Calculated properties

Task: estimate the DFT-LDA result for a neutral Zn-on-Te antisite (site 3 of 3) in Cd7ZnSe5Te3 (Pm) (32-atom cell, from the pure elements) (remark: doubtful: it includes the strain energy of another functional's geometry).
Answer: energy of formation 3.38 eV

Q: What does r2SCAN meta-GGA give for a germanium-for-boron substitution (GeB) in BaBOF3 (P2_1/c, #14) (1 out of 8) (remark: doubtful: the cell isn't fully relaxed)?
A: The total magnetization of the cell is 1 μB and the maximum site-projected spin moment is 0.168 μB.

Task: estimate the PBEsol+SOC result for the (110) surface plane of B2 neptunium monotelluride (t_film = 10.4 Å).
Answer: γ_surf 0.79 J/m2

Q: What does r2SCAN+SOC give for the (100) surface plane of BaZn2Si2 (I4/mmm, #139) (t_film = 6.7 Å)?
A: The workfunction is 3.49 eV.

Task: estimate the GGA-PBEsol result for a neutral missing indium atom (VIn) (site 8 of 8) in In8P3As2Sb3 (Cm, #8) (supercell of 48 atoms) (remark: doubtful).
Answer: total magnetization of the cell 0.179 μB and maximum site-projected spin moment 0.029 μB

Q: What does N12-SX give for a (11-20) slab of barium fluorotitanate (roughly 7 Å in thickness, outermost F sites occupied by Br)?
A: The conduction band minimum below the vacuum level is 4.71 eV.

Task: estimate the HSE06 hybrid DFT result for the (110) surface of AgCu2 (I4/mmm) (9.6 Å film) (remark: doubtful: it includes the strain energy of another functional's geometry).
Answer: γ_surf 1.06 J/m2

Q: What does optB86b-vdW give for a lead-for-lanthanum substitution (PbLa) in La2NiO4 (Cmce, #64) (12.5% Pb substitution) (remark: doubtful)?
A: The total magnetization of the cell is 3.366 μB and the maximum site-projected spin moment is 0.663 μB.

Task: estimate the MACE-MPA-0 (machine-learned potential) result for BaIrSbO6 (P312, #149) (remark: without LO-TO splitting).
Answer: top zone-centre optical mode 608 cm^-1

Q: What does r2SCAN meta-GGA give for a silicon-for-germanium substitution (SiGe) in La4Ge3 (I-43d, #220) (1 out of 12)?
A: The DOS near E_F (about ±0.4 eV) is 0.398 states/eV per atom.

Task: estimate the r2SCAN meta-GGA result for the (001) surface of Hf2TiO6 (P42/mnm) (14.0 Å film).
Answer: conduction band minimum below the vacuum level 1.89 eV

Task: estimate the HSE06 hybrid DFT result for strontium hydride fluoride (P4/nmm, #129).
Answer: computed smallest valence-to-conduction band gap at the same k-point 3.998 eV

Task: estimate the r2SCAN meta-GGA result for Ta3Mo (Immm, #71).
Answer: E_form -0.11 eV per atom

Q: What does r2SCAN+rVV10 give for a silicon-for-oxygen substitution (SiO) (site 1 of 3) in gamma-trititanium pentaoxide (1 out of 20) (remark: doubtful: it includes the strain energy of another functional's geometry)?
A: The ΔE_sub is 8.70 eV.

Q: What does GGA-PBEsol give for Au2Ag3Pd5Sn2 (Cm, #8)?
A: The computed E_gap is 0.00 eV.

Task: estimate the GGA-PBEsol result for Ag substituting for Au (7-fold site) in YScAu2Ge2 (P3m1) (1 in 8).
Answer: ΔE_sub 0.72 eV

Q: What does rVV10 give for a gold-for-gallium substitution (AuGa) in β-gallium monoselenide (P6_3/mmc, #194) (1 out of 16)?
A: The computed ε(lowest unoccupied) − ε(highest occupied) is 0.000 eV.

Q: What does r2SCAN meta-GGA give for Ta4Mo3 (I4/mmm, #139)?
A: The unit-cell edge length a is 3.226 Å and the cell parameter along the c axis is 22.62 Å.

Task: estimate the SevenNet-0+D3(BJ) (machine-learned potential) result for strontium dithionate (R3, #146) (remark: without LO-TO splitting).
Answer: top zone-centre optical mode 1132 cm^-1

Q: What does rVV10 give for Sb2SSeI2 (Pm, #6)?
A: The lowest ω_opt(Γ) (< 0 if imaginary) is 41.10 cm^-1.

Task: estimate the HISS result for N substituting for O (site 4 of 5) in Ta2TiO6 (C2/m) (8.33% N).
Answer: total magnetization of the cell 3 μB and maximum site-projected spin moment 0.818 μB

Task: estimate the HSE06 hybrid DFT result for an iridium-for-ruthenium substitution (IrRu) in Ba2LaRuO6 (P-1, #2) (1 out of 4) (remark: not the ground state; doubtful).
Answer: computed widest band gap in the vicinity of the Fermi level 1.235 eV

Task: estimate the r2SCAN meta-GGA result for Ga2Al2NP3 (Cm, #8).
Answer: unit-cell edge length a 6.412 Å, lattice parameter b 3.708 Å, cell parameter along the c axis 12.19 Å, ρ 3.441 g/cc, average nearest-neighbor distance 2.208 Å and average distance between each Ga atom and its closest neighbour 2.079 Å

Q: What does r2SCAN meta-GGA give for a cadmium-for-magnesium substitution (CdMg) in MgYNiCu (F-43m, #216) (1 out of 8)?
A: The DOS near E_F (about ±0.4 eV) is 0.648 states/eV per atom.